formula; space group; method; remark; result
Cu2MgSiS3Te; Cm; r²SCAN+rVV10; doubtful; harmonic mean of the directional hole effective masses 0.833 mₑ
InZnF3; Pm-3m; vdW-DF-cx; -; "harmonic mean of the directional hole effective masses 1.408 mₑ; Hill-averaged shear modulus GH 38.21 GPa; aggregate Young's modulus Y (VRH) 101.2 GPa; elastic stiffness coefficient c11 151.3 GPa; elastic stiffness coefficient c12 68.21 GPa"